Computed values

* α-quartz SiO2 (P3221), Pt on Si's site, net spin 1 μB at charge +1 and 2 μB at charge 0: HSE06 (remark: the spin is unsure) offset ΔQ of the potential energy curve minima for charge states +1 and 0 3.78 amu^½ Å, ΔR_max between charge states +1 and 0 0.32 Å
* corundum (aluminium oxide), Br_{O} defect, net spin 2 μB at charge +3 and 1 μB at charge +2: HSE06 (remark: one charge is never the lowest (negative U); the spin is unsure) offset ΔQ of the potential energy curve minima for charge states +3 and +2 2.03 amu^½ Å, ΔR_max between charge states +3 and +2 0.18 Å
* indium gallium zinc oxide (#10), Vac_{Ga}–H_{i} complex, with its cations ordered, net spin 1 μB at charge +1 and 0 μB at charge 0: r²SCAN (remark: one charge is never the lowest (negative U); the spin is unsure) offset ΔQ of the potential energy curve minima for charge states +1 and 0 3.38 amu^½ Å, ΔR_max between charge states +1 and 0 0.28 Å
* β-trisilicon tetranitride, Zn_{Si} defect, net spin 2 μB at charge 0 and 1 μB at charge -1: DD-r²SCAN offset ΔQ of the potential energy curve minima for charge states 0 and -1 1.18 amu^½ Å, ΔR_max between charge states 0 and -1 0.09 Å
* baddeleyite-type hafnium oxide, Tc at the Hf position, net magnetization 2 μB (q = +1), 3 μB (q = 0): HISS offset ΔQ of the potential energy curve minima for charge states +1 and 0 3.59 amu^½ Å, ΔR_max between charge states +1 and 0 0.38 Å
* alpha-gallium(III) nitride, Si_{Ga}–Vac_{N} complex, net spin 1 μB at charge +3 and 0 μB at charge +2, in a metastable form at charge +3: r²SCAN (remark: one charge is never the lowest (negative U); the pair isn't bound at some charges; one charge would lose its carrier to a band) offset ΔQ of the potential energy curve minima for charge states +3 and +2 2.92 amu^½ Å, ΔR_max between charge states +3 and +2 0.21 Å
* diamond cubic elemental silicon (#227), Pt_{Si}–Na_{i} complex, net spin 1 μB at charge 0 and 0 μB at charge -1: r²SCAN (remark: the spin is unsure) offset ΔQ of the potential energy curve minima for charge states 0 and -1 1.69 amu^½ Å, ΔR_max between charge states 0 and -1 0.10 Å
* 4H-carborundum (#186), Ir_{i} defect, net spin 0 μB at charge +3 and 1 μB at charge +2: HSE06 (remark: one charge is never the lowest (negative U)) offset ΔQ of the potential energy curve minima for charge states +3 and +2 1.23 amu^½ Å, ΔR_max between charge states +3 and +2 0.12 Å
* zircon-type hafnium orthosilicate, Vac_{Hf} defect, net spin 0 μB at charge 0 and 1 μB at charge -1: r²SCAN (remark: one charge is never the lowest (negative U)) offset ΔQ of the potential energy curve minima for charge states 0 and -1 5.89 amu^½ Å, ΔR_max between charge states 0 and -1 0.87 Å
* cubic indium sesquioxide, Mo_{In} defect, on the In site with 6 O neighbours at a mean 2.19 Å, net spin 1 μB at charge +2 and 2 μB at charge +1, in a metastable form at charge +2: HSE06 offset ΔQ of the potential energy curve minima for charge states +2 and +1 1.42 amu^½ Å, ΔR_max between charge states +2 and +1 0.13 Å